amorphous phase of In-Ga-Zn-O with 4:2:3 cation stoichiometry, O atom (bonded to 2 In and 1 Ga; 4.00 Å from the defect) at an O vacancy (charge +2; the missing O was bonded to 2 In, 1 Ga and 1 Zn; nearest metals Zn at 2.0 Å, In at 2.3 Å, In at 2.4 Å, Ga at 2.5 Å and Ga at 2.7 Å)
functional: r2SCAN meta-GGA
remark: such values missed their lab check; a learned potential made the glass
¹⁷O quadrupole coupling C_Q (eQV_zz/h): 6.45 MHz
EFG tensor asymmetry: 0.50

amorphous Ga-Zn oxide (Ga:Zn = 5:1), O atom (bonded to 2 Ga and 1 Zn; 3.02 Å from the defect) at interstitial H (charge -1; as a hydroxyl; nearest metals Ga at 2.6 Å, Zn at 2.7 Å, Ga at 3.1 Å, Ga at 3.2 Å and Ga at 3.3 Å)
functional: LAK on r2SCAN geometries
remark: such values missed their lab check; a learned potential made the glass; metals trap two of the electrons, and in HSE06 such forms are almost never as stable as charge +1; includes a lasting rearrangement of the glass
¹⁷O quadrupole coupling C_Q (eQV_zz/h): 4.23 MHz

glassy InGaZnO$_4$, O atom (bonded to 1 In, 1 Ga and 2 Zn at 1.92 to 2.18 Å), defect-free, melt-quenched sample 8
functional: HSE06 on r2SCAN geometries
remark: such values missed their lab check; a learned potential made the glass
¹⁷O quadrupole coupling C_Q (eQV_zz/h): 3.34 MHz

amorphous In-Ga oxide (In:Ga = 1:2), O atom (bonded to 1 In and 2 Ga; 2.74 Å from the defect) at interstitial H (charge -1; as H on metal; nearest metals Ga at 1.5 Å, Ga at 2.1 Å, In at 2.8 Å, Ga at 2.8 Å and In at 2.9 Å)
functional: HSE06 on r2SCAN geometries
remark: such values missed their lab check; a learned potential made the glass; usually not the lowest form at this charge
¹⁷O quadrupole coupling C_Q (eQV_zz/h): 6.15 MHz

amorphous phase of In-Ga-Zn-O with 3:1:1 cation stoichiometry, O atom (bonded to 4 In; 3.93 Å from the defect) at an O vacancy holding one H (charge +1; as H on metal; the missing O was bonded to 3 In; nearest metals In at 2.0 Å, In at 2.1 Å, In at 2.2 Å, In at 3.2 Å and Ga at 3.6 Å)
functional: LAK on r2SCAN geometries
remark: such values missed their lab check; a learned potential made the glass
¹⁷O quadrupole coupling C_Q (eQV_zz/h): 2.58 MHz

amorphous phase of In-Ga-Zn-O with 10:1:1 cation stoichiometry, O atom (bonded to 3 In at 2.10 to 2.20 Å), defect-free, melt-quenched sample 4
functional: r2SCAN meta-GGA
remark: such values missed their lab check; a learned potential made the glass
¹⁷O quadrupole coupling C_Q (eQV_zz/h): 5.23 MHz
EFG tensor asymmetry: 0.61

amorphous In-Ga-Zn oxide (In:Ga:Zn = 1:2:1), O atom (bonded to 2 In, 1 Ga and 1 Zn; 3.95 Å from the defect) at interstitial H (charge -1; as a hydroxyl; nearest metals Zn at 2.3 Å, Ga at 2.4 Å, Zn at 2.9 Å, In at 2.9 Å and Ga at 3.0 Å)
functional: r2SCAN meta-GGA
remark: such values missed their lab check; a learned potential made the glass; metals trap two of the electrons, and in HSE06 such forms are almost never as stable as charge +1; includes a lasting rearrangement of the glass
¹⁷O quadrupole coupling C_Q (eQV_zz/h): 3.42 MHz
EFG tensor asymmetry: 0.89

amorphous InGaO_x (In/Ga = 1/5), O atom (bonded to 1 In and 2 Ga at 1.84 to 2.21 Å), defect-free, melt-quenched sample 2
functional: r2SCAN meta-GGA
remark: such values missed their lab check; a learned potential made the glass
¹⁷O quadrupole coupling C_Q (eQV_zz/h): 5.48 MHz
EFG tensor asymmetry: 0.21